Simulation summary

1T-PtSe2 (P-3m1), Fe substituting for Pt, 1 in 9 by vdW-DF-cx (remark: doubtful: it includes the strain energy of another functional's geometry) -> substitutional energy 0.3 eV
Sr3Au4Cu2 (C2/m), Zn substituting for Cu, 1 in 6 by r2SCAN meta-GGA -> substitutional energy -0.4 eV
chalcopyrite MgSiAs2 (I-42d), Au substituting for Si, 1 in 8 by DFT (PBEsol) -> substitutional energy 2.2 eV
Zr2NiGe2 (C2/m), Cu substituting for Ni, 1 in 6 by DFT (PBEsol) -> substitutional energy 0.7 eV
Mn2HfSnO6 (manganese hafnium tin oxide) (R3, #146), Ga at the Mn position (6-fold site), substitution level 1/8 by SOGGA (remark: doubtful: it includes the strain energy of another functional's geometry) -> substitutional energy 0.6 eV
In2Ga5P7 (indium gallium phosphide) (Cm, #8), Hf at the In position (site 2 of 2), substitution level 1/4 by WC (remark: doubtful: it includes the strain energy of another functional's geometry) -> substitutional energy 0.2 eV
Sr2Pt3Sn (R-3m), Ba substituting for Sr, 1 in 8 by r2SCAN meta-GGA -> substitutional energy 0.4 eV
GaAl3Sb4 (Amm2), As substituting for Sb (next to 4 Al), 1 in 16 by HSE06 hybrid DFT (remark: doubtful: it includes the strain energy of another functional's geometry) -> substitutional energy -0.5 eV
K2H2FeOF5 (C2/c, #15), Cs at the K position, substitution level 1/8 by HSE06 hybrid DFT (remark: doubtful: it includes the strain energy of another functional's geometry) -> substitutional energy 0.2 eV
beta-indium(II) selenide (P63/mmc, #194), Hg at the In position, substitution level 1/16 by r2SCAN+D3(BJ) (remark: doubtful) -> substitutional energy 1.5 eV
In7GaP4As4 (Pmm2), S substituting for As (next to 4 In), 1 in 8 by MACE-MPA-0 (machine-learned potential) -> substitutional energy -0.3 eV
Sc3Te4 (scandium telluride) (Cmmm, #65), Br at the Te position (5-fold site), substitution level 1/16 by DFT (PBEsol) -> substitutional energy 0.0 eV
BaAu2P4 (barium gold phosphide) (Fddd, #70), Sn at the P position, substitution level 1/16 by PET-OMat-S (machine-learned potential) -> substitutional energy 0.9 eV
In3Ga5TeSe7 (P3m1), Hg substituting for Ga (site 3 of 5), 1 in 15 by HSE06+D3(BJ) (remark: doubtful: it includes the strain energy of another functional's geometry) -> substitutional energy 1.0 eV
TiSn3S2Se6 (P3m1), Sc substituting for Ti, 1 in 4 by MACE-MPA-0+D3(BJ) (machine-learned potential) -> substitutional energy -1.0 eV
In5GaAs6 (indium gallium arsenide) (P3m1, #156), N at the As position (site 6 of 6), substitution level 1/18 by r2SCAN+D3(BJ)-ATM -> substitutional energy 1.2 eV
ordered Hf0.5Ti1.5CN (P4mm, #99), Mo at the Ti position (site 1 of 3), substitution level 1/12 by r2SCAN meta-GGA -> substitutional energy 3.1 eV
WMoS2Se2 (Pmn21), Ta substituting for W, 1 in 4 by r2SCAN meta-GGA (remark: doubtful: it includes the strain energy of another functional's geometry) -> substitutional energy -0.8 eV
hexagonal cadmium(II) selenide, C at the Se position, substitution level 1/18 by MACE-MPA-0+D3(BJ) (machine-learned potential) -> substitutional energy 5.5 eV
UCuAs2 (P4/nmm), Ag substituting for Cu, 1 in 8 by DFT-LDA (remark: doubtful: it includes the strain energy of another functional's geometry) -> substitutional energy 0.5 eV
RbK4CuO2Se (P4/mmm), Cs substituting for Rb, 1 in 4 by SG4 -> substitutional energy 0.1 eV
CuInSi2O6 (R3, #146), Cd at the Cu position, substitution level 1/4 by WC (remark: doubtful: it includes the strain energy of another functional's geometry) -> substitutional energy 0.3 eV
Ru-Co-Al compound Ru3CoAl4 (P4/mmm, #123), Ni at the Co position, substitution level 1/4 by PET-OMat-S (machine-learned potential) -> substitutional energy -0.3 eV
Sc-Zr-Rh compound ScZrRh2 (P4/mmm, #123), W at the Sc position, substitution level 1/8 by HSE06 hybrid DFT -> substitutional energy 2.8 eV
Zr6AlTe2 (zirconium aluminum telluride) (P31m, #157), P at the Te position, substitution level 1/6 by MACE-MPA-0 (machine-learned potential) -> substitutional energy -0.8 eV
D022 TaAl3 (I4/mmm), Au substituting for Ta, 1 in 9 by PET-OMat-S (machine-learned potential) -> substitutional energy 1.3 eV
dipalladium silicide (Fm-3m, #225), Bi at the Si position, substitution level 1/8 by PET-OMat-S (machine-learned potential) -> substitutional energy 2.3 eV
HfTa2Nb3C6 (hafnium tantalum niobium carbide) (P3m1, #156), P at the C position (site 5 of 6), substitution level 1/24 by HSE06 hybrid DFT (remark: doubtful: it includes the strain energy of another functional's geometry) -> substitutional energy 1.3 eV
Ca-Cd-Bi compound Ca2CdBi2 (Cmc21, #36), Zn at the Cd position, substitution level 1/6 by vdW-DF (remark: doubtful: it includes the strain energy of another functional's geometry) -> substitutional energy 0.0 eV
Sc-Nb-Al compound ScNb2Al (P4/mmm, #123), Zr at the Sc position, substitution level 1/8 by rVV10 (remark: doubtful: it includes the strain energy of another functional's geometry) -> substitutional energy 0.0 eV
CaTi2O4 (calcium titanium oxide) (Cmcm, #63), Al at the Ti position, substitution level 1/12 by DFT (PBEsol) -> substitutional energy 0.4 eV
La2Ni4GeP3 (Cmm2, #35), Sb at the P position (site 3 of 3), substitution level 1/9 by MACE-MPA-0 (machine-learned potential) -> substitutional energy 1.0 eV